Calculated properties

Q: What does RPA@r2SCAN give for tetragonal SnCu3O4 (#107) (remark: doubtful: the cell and its end members may not have kept one structure)?
A: The E_mix (ref. SnO and CuO, both P4/nmm) is 17.42 meV/atom.